First-principles data

| Formula | Space group | Theory | Magnetic moment [μ_B/atom] |
|---|---|---|---|
| ZnAuMn2 | Fm-3m | r2SCAN | 0.00 |